First-principles data

Compound, Symmetry, Case, Functional, Remark, Result
BaAuSn3, "I4mm, tetragonal", "-3% biaxial strain in (001), no Poisson relaxation", HSE06, -, calculated band gap 0.00 eV
Ta2WFe, "P4/mmm, tetragonal", magnetic moments reversed on every other (001) plane, HISS, -, net magnetic moment 0.00 μB/atom
ordered In0.25Al0.75P0.75Sb0.25, "Pmm2, orthorhombic", uniaxially strained by +1% along [001], HSE06@PBE, -, calculated band gap 1.48 eV
BaBiPO6, P312, -, LDA, -, calculated band gap 1.41 eV
Cs2GeClBr3, "Immm, orthorhombic", -, rSCAN, -, calculated band gap 1.52 eV
Mg7Se6Te, "R3m, rhombohedral", -, PBEsol, -, volume 27.1 Å³/atom
FePSe, "P21/c, monoclinic", uniaxially strained by -1.5% along [001], r2SCAN, doubtful: the gap is so narrow that the bands may be inverted, mean electron effective mass 1.67 m_e
Ce2MnCuSi4, "Amm2, orthorhombic", -, MS-B86bl, doubtful: it includes the strain energy of another functional's geometry, formation energy -0.49 eV/atom